Formula, Symmetry, System, Functional, Result
chalcopyrite CuGaSe2, -, "substitutional thallium impurity at the gallium site, 1/8 substitution", r²SCAN, ΔE_sub 1.3 eV
Ag3NbSe2Te2, Cmm2, "neutral Nb-on-Te antisite, 32-atom cell", HISS, calculated widest band gap in the vicinity of the Fermi level 0.897 eV; calculated E_gap (HOMO-LUMO) 0.897 eV; total spin moment per cell 3 Bohr magnetons; highest spin moment of any atom 2.176 Bohr magnetons